First-principles data

HSE06 hybrid DFT gives Sc2NiAl (P4/mmm) (on the lattice of Sc2NiIn) (remark: doubtful) a mean magnitude of the group velocity on the Fermi surface of 5.440 10⁵ m/s.